Computed values

Q: What does HSE06 give for interstitial Ga in theta-Al2O3 (C2/m) (in the lowest form on its migration path) (remark: a rival form or path lies close; not checked against measurements)?
A: The ΔV_rel (q = +1, EF = EV) is 22.0 Å3 and the relaxation volume (charge state +1, electron reservoir at the CBM) is 29.3 Å3.

Task: estimate the optB88-vdW//r2SCAN+rVV10 result for tetraisopropoxohafnium adsorbed on wurtzite CoO(0001) with 5.7 bridging OH per nm² (a model of cobalt's native oxide) (1.40 nm² cell) (remark: not checked against measurements; includes a rearrangement of the surface; this method nearly closes the oxide's gap).
Answer: energy change on adsorption of the intact molecule (negative if bound) -2.91 eV